triclinic Mn3AlTe6 (P1), phosphorus atom occupying a tellurium lattice site (next to 5 Mn), 1 in 18 | HSE | total spin magnetic moment of the cell 35.01 Bohr magnetons | largest local spin magnetic moment μ_spin 4.257 Bohr magnetons
Ni3Bi2Se2 (I213) | DFT-LDA | DOS near E_F (about ±0.4 eV) 0.378 states/eV per atom
orthorhombic V3Pd6CuAg2 (Cmmm) | DFT-LDA (remark: doubtful: it includes the strain energy of another functional's geometry) | VPd2Ag–VPd2Cu mixing energy (P4/mmm endmembers as reference) 11.64 meV per atom
monoclinic Ge5Si (P2_1), aluminum atom occupying a germanium lattice site (site 2 of 5), 1 in 20 | r²SCAN | a-axis lattice constant 3.954 Å | lattice constant b 6.589 Å | c-axis length 10.51 Å | average distance from the dopant site to its 4 nearest neighbors 2.444 Å | per-atom volume change ΔV/V_0 0.525 %